Simulation summary

At the r2SCAN ΔSCF on HSE06 geometries level, an Al atom (bonded to 4 O at 1.79 to 1.94 Å and 1 Al at 2.46 Å; 1.5 Å from the defect's centre; 2.4 Å into the amorphous Al2O3 from the interface at the Ga face (0001) of Al0.25Ga0.75N) at an O vacancy (charge 0; 2.7 Å into the amorphous Al2O3 from the interface at the Ga face (0001) of Al0.25Ga0.75N) in a stack of Al₂O₃ on (0001)-oriented Al₀.₂₅Ga₀.₇₅N (remark: atoms' shifts narrowly missed their lab check; one small model of the interface; the glass has partly ordered; atoms move off their sites; the frozen core made Al's shifts 12% off in test molecules) shows an Al 2p core-level shift (CLS) referenced to the same atom in the defect-free cell of -0.77 eV.

According to HSE06 ΔSCF on r2SCAN geometries, Al on Si's site next to F on C's site in 4H-SiC [P63mc] (4H polytype, charge +2, on the C site with 4 Si at 1.89 Å and the Si site with 4 C at 1.89 to 1.90 Å, atom: Al with 3 C at 1.92 to 1.93 Å and 1 F at 2.02 Å, part of the defect) (remark: such values missed their lab check, which had only other elements) has an Al 2p binding energy minus that of aluminum substituting for silicon in charge state -1 of 2.31 eV.

According to r2SCAN ΔSCF, C(N)-C(N) in wurtzite aluminum nitride [P6₃mc, No. 186] (charge 0, atom: Al with 2 N at 1.85 Å and 2 C at 1.94 to 1.97 Å, 1.9 Å from the defect) (remark: such values missed their lab check, which had only other elements) has a ΔE_B(Al 2p) relative to the perfect crystal of -0.56 eV, an initial-state term of ΔE_B(Al 2p) (defective minus perfect crystal) of -0.24 eV and a final-state contribution to the Al 2p core-level shift relative to the perfect crystal of -0.32 eV.

According to PBEsol ΔSCF on r2SCAN geometries, Cl(O)-Ca(Al) in corundum (aluminium oxide) (charge 0, atom: Al with 5 O at 1.78 to 2.01 Å and 1 Cl at 2.13 Å, 2.1 Å from the defect) (remark: such values missed their lab check, which had only other elements) has a ΔE_B(Al 2p) relative to the perfect crystal of 0.04 eV.